Calculated properties

[r²SCAN+rVV10] single Bi adatom on a free-standing h-BN monolayer containing a single N vacancy, at the highest point of the minimum-energy path through the sheet: h above the central plane of the sheet = 0.05 Å, Bader charge of Bi = -0.17 e, site-projected moment of Bi (Hirshfeld scheme) = 0.00 μ_B, total magnetic moment = 0 μ_B, d_min(Bi–B) = 1.99 Å, E_def(sheet) = 6.45 eV
[ωB97M-V//ωB97X-D3(BJ)] dissociation of gaseous SiBrI2⁺ into SiBrI and I⁺ (remark: not checked against measurements): reaction energy for dissociation at 0 K = 4.33 eV
[LAK on r²SCAN geometries] amorphous InGaZnO4 with a low mass density of 5.53 g cm⁻³, O atom (bonded to 1 In, 2 Ga and 1 Zn; 3.70 Å from the defect) at interstitial H (charge +1; as a hydroxyl; nearest metals In at 2.6 Å, In at 2.6 Å, In at 2.7 Å, Ga at 2.8 Å and Ga at 2.8 Å) (remark: such values missed their lab check; a learned potential made the glass; includes a lasting rearrangement of the glass): ¹⁷O QCC (C_Q) = -2.39 MHz
[RPBE//rev-vdW-DF2] the reaction SiClI3* → SiI3* + Cl* on Si-terminated CoSi2(111): energy of the activated complex relative to the reactant in the gas phase = 1.34 eV